DFT results

| crystal | symmetry | case | functional | remark | result |
|---|---|---|---|---|---|
| reaction SiH2I2* → SiH2I* + I* on Si-terminated PtSi(011) (axes b < a < c) precovered with 6.3 Cl per nm² | - | periodic surface cell of 1.58 square nanometres | harmonic transition-state theory on optB88-vdW//rev-vdW-DF2 | the same calculation in rev-vdW-DF2 missed its lab check on clean surfaces' barriers; the barrier may be too high, as the path starts above the reactants' lowest state; the layer rearranges into a higher form than its reference, and a lower one may exist | log10 of the probability of reaction per impinging gas molecule at 300 °C, provided the layer does not block it -16.2 |
| methylated amorphous SiO2 as a model for SiOCH, with 2.8 Si–CH3 nm⁻² and 1.4 OH nm⁻² | - | reaction C3H9Si* + H2 → C3H10Si + H* at a full inhibitor layer of (dimethylamino)trimethylsilane (bound by SiMe3(NMe2) + H* → SiC3H9* + C2H7N; 0.7 per nm²), 10 Pa gas pressure, 1.45 nm² cell | transition-state theory on optB88-vdW//r²SCAN+rVV10 | r2SCAN+rVV10 missed its lab check on layers' densities and losses; one patch of a glass that a learned potential made; the slab may have a lower form | log₁₀ of the net reaction rate per surface site (s⁻¹) at 150 °C, side reactions ignored -28.1; log₁₀ of the net reaction rate per surface site (s⁻¹) at 250 °C, side reactions ignored -22.2; log₁₀ of the net reaction rate per surface site (s⁻¹) at 350 °C, side reactions ignored -18.2; log₁₀ of the net reaction rate per surface site (s⁻¹) at 450 °C, side reactions ignored -15.4 |
| amorphous InGaZnO_x (In/Ga/Zn molar ratio 2/1/2) | - | O atom (bonded to 1 In and 3 Zn; 3.17 Å from the defect) at an O vacancy holding one H (charge +1; as H on metal; the missing O was bonded to 2 In and 2 Zn; nearest metals Zn at 1.8 Å, Zn at 1.9 Å, In at 2.2 Å, In at 2.6 Å and Ga at 3.4 Å) | r²SCAN | such values missed their lab check; a learned potential made the glass | NQCC C_Q for ¹⁷O 1.44 MHz; quadrupole asymmetry parameter η 0.59 |
| pristine tungsten (110) substrate | - | Ru atom (bonded to 6 C, and to 3 W of the surface) of intact adsorbed RuCp2, at a coverage of 0.88/nm² | r²SCAN ΔSCF on r²SCAN+rVV10 geometries | its lab check passed, but had no case like this; partly dissociated, with a bond stretched by over 18%; its calibration, in a metal, may not carry over; less sure for a transition metal in a compound | Ru 3d5/2 XPS peak position on a Fermi-referenced binding-energy scale calibrated with one measured line 279.99 eV |
| the gas-phase dissociation ZnCl2(OMe2) → ZnCl(OMe2) + Cl | - | - | PBE0-D3(BJ)//ωB97X-D3(BJ) | not checked against measurements | bond dissociation energy D_0 4.57 eV |
| AlN | P63mc | ordered substitutional alloy with Y occupying 1/2 of the Al sites, wurtzite, charge-neutral AlYN2 cell, space group P3m1, Y occupying entire (0001) planes, (10-10)[-12-10] shear with all other stress components relaxed | RPBE | not checked against measurements; earlier instabilities weren't tested | ideal shear strength (first maximum of the true stress) 4.98 GPa; γ_eng at τ_peak 14.9 %; Δτ_ideal/τ_ideal(pure host) -72.3 % |
| clean (111) surface of copper | - | reaction benzotriazole → C6H5N3* (with its ring open), 0.88 nm² periodic slab model | r²SCAN+rVV10 | - | Bader charge of the reacting Cu atom at the transition state 0.20 e |
| alpha-GaN | - | point defect Ge_N, spin-polarized, total moment 2 μB at charge state +1 and 1 μB at charge state 0 | HISS | this method missed its lab check | donor level (0/+1) above Ev 1.63 eV; donor level (0/+1) below Ec 2.43 eV |
| decomposition of adsorbed SiH3SiH2SiH2 to adsorbed SiH2SiH2 and adsorbed SiH3 on Ni/Si-terminated NiSi(111) | - | - | r²SCAN+rVV10//rev-vdW-DF2 | the same calculation in rev-vdW-DF2 missed its lab check | intrinsic activation energy of the surface step, from the adsorbed reactant 0.48 eV |
| Ru(0001) with a quarter monolayer of atomic oxygen adsorbed at hcp hollows in a (2×2) arrangement | - | C atom (bonded to 3 H, and to 3 Ru of the surface) of intact adsorbed CH3, at a coverage of 0.99/nm² | r²SCAN on r²SCAN+rVV10 geometries | - | initial-state Bader charge of C (no core hole) -0.43 e; final-state partial charge on C from Bader analysis, including the charge of the core hole -1.17 e; increase in the adsorbate's Bader electron population with the core hole (an overestimate of the charge transfer) 0.68 |
| amorphous Si3N4 functionalized with NH2 (4.3/nm²) and NH (4.3/nm²) | - | etch step (*N)2(*NH)SiF + H2O(g) → (*N)(*NH)SiF(OH) + *NH (H2O breaking the Si-N back bond (to *N)), Si site with initial bond lengths Si-F 1.61 Å and Si-N 1.70, 1.78, 1.82 Å, breaking the 1.82 Å bond, 1.16 nm² cell | RPBE//r²SCAN+rVV10 | not checked against measurements; one patch of a glass that a learned potential made; one site of one small amorphous model; the surface is metastable, as it has a lower form | initial-state adsorption energy Ead (negative for binding) -0.34 eV |
| low-density amorphous structure of InGaZnO4 at 4.75 grams per cubic centimetre | - | O atom (neighbours Ga at 1.83 Å (which has 4 O), Zn at 1.98 Å (4 O), In at 2.18 Å (3 O); 3.72 Å from the defect) at an O vacancy (charge 0; the missing O was bonded to 3 In; nearest metals In at 1.9 Å, In at 2.0 Å, In at 3.0 Å, Zn at 3.3 Å and In at 3.6 Å) | LAK ΔSCF on r²SCAN geometries | not checked against measurements; a learned potential made the glass | O 1s XPS binding energy shift vs. the mean over O atoms in the defect-free film -0.51 eV |
| one Ti atom on free-standing monolayer 1H-MoS2 with two S vacancies, one in each face and as close as they can be, at 4% biaxial tension | - | at the transition state for passing through | r²SCAN+rVV10 | - | out-of-plane distance from the center plane of the sheet 0.35 Å; Bader charge on the Ti atom 0.88 e; Ti magnetic moment (Hirshfeld) 0.29 μ_B; M_tot 0 μ_B; closest Ti–Mo distance 2.18 Å; closest Ti–S distance 2.56 Å |
| pristine tantalum (110) substrate | - | surface Ta atom (bonded to 10 Ta, and to O of the adsorbate; level with the adsorbate-free surface's top heavy atom; one of 2 alike) beside reacted MeOH (split into CH3O (on Ta) and H (on Ta)), at a coverage of 0.81/nm² | r²SCAN on r²SCAN+rVV10 geometries | other products may be lower | initial-state Bader charge of Ta (no core hole) 0.15 e; final-state partial charge on Ta from Bader analysis, including the charge of the core hole -0.54 e; spread of the Ta 4f7/2 initial-state shifts across like atoms (highest minus lowest) 0.18 eV |
| AlN (wurtzite), In content 8.33% of cation sites | - | (0001) film, in-plane biaxial strain -1%, a single quasi-random Al44In4N48 configuration | r²SCAN+rVV10 | - | CN_eff(Al) 4.0; average length of bonds to Al 1.885 Å; CN_eff(In) 4.0; average length of bonds to In 2.096 Å; CN_eff(N) 3.9; average length of bonds to N 1.893 Å |
| Mo3Si | Pm-3n | point defect V_Mo | LAK + defect scattering theory | not checked against measurements | residual resistivity increase per at.% of defects, dilute limit 21.3 μΩ cm per at.% |
| fcc Ir Σ67(972)/[-111] symmetric tilt GB | - | - | r²SCAN | - | radius of the largest sphere that contains no nucleus 2.21 Å |
| the gas-phase reaction SbH2Me → SbH2 + Me | - | - | r²SCAN-D4//PBE0-D3(BJ) | - | bond dissociation enthalpy at 298 K 217.9 kJ mol⁻¹ |
| gas-phase dissociative attachment (e + Ru(CO)3(OH2) → CO + Ru(CO)2(OH2)⁻) | - | - | r²SCAN-D4//ωB97X-D3(BJ) | not checked against measurements | thermochemical threshold Eth(0 K) 0.82 eV |
| P–V pair (neutral atoms, isolated) | - | b = 0 trajectory on the lowest electronic state found, as a function of relative translational energy | scalar-relativistic MP2 | not checked against measurements | r_min at 1 eV 1.606 Å; r_min at 3 eV 1.540 Å; r_min at 10 eV 1.384 Å; r_min at 100 eV 0.914 Å; r_min at 300 eV 0.688 Å; r_min at 1000 eV 0.450 Å |
| bixbyite In2O3 | - | Ti_In-V_In, charge -1, spin 1/2, on the In site with 6 O at a mean 2.18 Å and the In site with 6 O at a mean 2.19 Å, about C1 symmetry, nucleus: O with 3 In at 2.20 to 2.27 Å, with the most spin | DD-PBE0 on HSE06 geometries | this charge is never the stable one | ¹⁷O isotropic hyperfine coupling constant -47.2 MHz; anisotropic ¹⁷O hyperfine coupling constant b (A∥ = a + 2b) -125 MHz; ¹⁷O quadrupole coupling constant -14.0 MHz; site spin magnetisation (Voronoi-cell integration) 0.857 electrons |
| aqueous conversion of [In(NO3)2(H2O)4]⁺ (octahedral, singlet, ligand bound by 2 O) to [In(NO3)2(H2O)4]⁺ (pentagonal bipyramidal, singlet, ligand bound by 3 O) | - | ligand, in any protonation state: nitrate | r²SCAN-D4/SMD//B3LYP-D4 with no outer waters | not checked against measurements | standard Gibbs energy change (ΔG°, 25 °C) -10.9 kJ mol⁻¹ |
| GaAs | P63mc | slip by 1/3[-12-10] on the (10-10) plane, slip between atomic layers separated by 2.31 Å | r²SCAN | not checked against measurements | γ_usf, relaxed parallel as well as perpendicular to the slip plane 1057 mJ/m²; position of the unstable stacking fault as a fraction of the slip vector (normal and lateral relaxation) 0.5 |
| monoclinic HfO2 | P21/c | Nb_Hf-V_O, at the O site with 4 Hf neighbors (average distance 2.20 Å), spin moment 1 μB in the 0 charge state and 2 μB in the -1 charge state | DD-r²SCAN | - | offset ΔQ of the potential energy curve minima for charge states 0 and -1 1.57 amu^½ Å; ΔR_max between charge states 0 and -1 0.10 Å |